Calculated properties

crystal; system; method; remark; ΔE_rxn (separated reactants → separated products) [eV]
aminated monoclinic HfO2(001), with 3.8 bridging NH2 and 3.8 bridging OH per nm²; "reaction [C6H5N]H* + HfCl4 → [C6H5N]HfCl3* + HCl at a full inhibitor layer of aniline (bound by aniline + NH2* → C6H6N* + NH3; 3.8 per nm²), less one molecule per cell,, 1.06 nm² cell"; optB88-vdW//r²SCAN+rVV10; "not checked against measurements; the slab has a lower form"; -0.34